Formula & Case & Functional & Remark & Energy change from the stoichiometric interface (relative to F2 at 0 K, uncorrected) [eV per F added] \\
\hline
a shorted capacitor of polar (Pca21) Hf0.5Zr0.5O2 (001) between RuAl(110) electrodes & 8 cation planes thick, ordered alloy, CsCl-type RuAl strained to fit the film, abrupt single-domain model, polarization counted from cubic fluorite, with 1/2 F added for each outermost cation at its top interface, polarized toward the top interface & spin-polarized r2SCAN+rVV10 on geometries relaxed without spin & not checked against measurements; includes any change in the interface's reconstruction & -4.43 \\